First-principles data

Within HSE06 hybrid DFT, GdCu2InO4 [P-3m1] is found to have a calculated electronic band gap of 1.83 eV.